compound, space group, case, theory, remark, average DOS within approximately ±0.4 eV of the Fermi level [states/eV per atom]
Y7Pt3, "P63mc, No. 186", -, DFT (PBEsol), -, 1.290
NbMo5CN5, "Pm, No. 6", -, HSE06 hybrid DFT, -, 0.347
UMoN4, "P4/mmm, No. 123", -, HSE06 hybrid DFT, -, 0.267
WCo2Ni, "P4/mmm, No. 123", "Fe replacing Ni, 1-in-8 replacement", r2SCAN meta-GGA, "doubtful: the average over energy may be far from the value at the Fermi level itself, and can even change the other way", 0.736
Pt6GaGe, "I-42m, No. 121", "neutral Ga vacancy, cell size N_atoms = 32", TM, -, 0.587
Nb3TiC2Ge2, "P3m1, No. 156", "neutral Ti antisite on the Nb site (site 2 of 3), cell size N_atoms = 32", r2SCAN meta-GGA, -, 0.463
VRh7, "Fm-3m, No. 225", "neutral Rh vacancy (next to 10 Rh and 2 V), cell size N_atoms = 32", WC, -, 1.149
Y3AlN, Pm-3m, "Pb substituting for Al, 1 in 7", r2SCAN meta-GGA, -, 0.403
Ag3In, C2/m, "Zn substituting for In, 1 in 8", DFT (PBEsol), -, 0.302
PtSTe, "Pm, No. 6", "Cl replacing S (site 3 of 4), 1-in-16 replacement", rVV10, -, 0.372
Sr2Pt4AlGe3, P-4m2, "neutral Pt vacancy (site 1 of 3), 30-atom cell", r2SCAN+D3(BJ)+SOC, -, 0.470
Y2Sc2In2O, "I4/mmm, No. 139", "W replacing Sc, 10% W doping", r2SCAN meta-GGA, "doubtful: the average over energy may be far from the value at the Fermi level itself, and can even change the other way", 0.468
YRuPO, P4/nmm, "neutral Ru-on-Y antisite, 32-atom cell", N12, "doubtful: the average over energy may be far from the value at the Fermi level itself, and can even change the other way", 0.361
PdIn, Pm-3m, "Ca substituting for In, 1 in 16", r2SCAN meta-GGA, -, 0.334
β-Hg, I4/mmm, "neutral He interstitial, 32-atom cell", r2SCAN meta-GGA, -, 0.150
Ta7Ni6, R-3m, "Nb substituting for Ta (15-fold site), 1 in 28", r2SCAN+SOC, -, 0.893
Sr2Rh3PtGa4, "P-4m2, No. 115", -, rev-vdW-DF2, -, 0.415
Ti4SnC2Se, "P-6m2, No. 187", "Mo replacing Ti (site 1 of 2), 1-in-16 replacement", r2SCAN+D3(BJ)-ATM+SOC, -, 0.432
PdGaO2, P63/mmc, -, SCAN, -, 0.125
Zr2TiC2, "C2/m, No. 12", "neutral Zr vacancy (5-fold site), cell size N_atoms = 30", DFT (PBEsol), -, 0.586
Ag3CuAl3, "I4mm, No. 107", "Li replacing Ag (next to 4 Ag, 5 Al and 4 Cu), 1-in-15 replacement", DFT (PBEsol), -, 0.276
Nb6FeSn2, "P31m, No. 157", -, DFT (PBEsol), -, 0.797
Ti5Se4, I4/m, "S substituting for Se, 1 in 12", DFT-LDA, -, 0.787
In3NSb2, "I-4m2, No. 119", -, BEEF-vdW, -, 0.268
Nb13Rh3, Amm2, "Au substituting for Rh (next to 12 Nb and 2 Rh), 1 in 6", r2SCAN meta-GGA, -, 0.814
Ti2Ge, "I4/mmm, No. 139", "Pb replacing Ge, 1-in-10 replacement", OFR2, -, 0.999
Ti3W3Al2, "R32, No. 155", "Ta replacing W, 1-in-12 replacement", DFT (PBEsol), -, 1.075
Ni5AsTe2, "Fmmm, No. 69", -, r2SCAN+D3(BJ), -, 0.692
Mg9Si5, P63/m, "As substituting for Si (site 1 of 3), 1 in 10", r2SCAN+SOC, -, 0.209
Ti6PtSn, "Pm-3, No. 200", "Zn replacing Pt, 1-in-4 replacement", PBEsol+SOC, -, 1.168
SrCaAg6, Pmm2, -, LAK, -, 0.379
YbCuSb, P63/mmc, "Zn substituting for Cu, 1 in 8", HSE06 hybrid DFT, doubtful, 0.239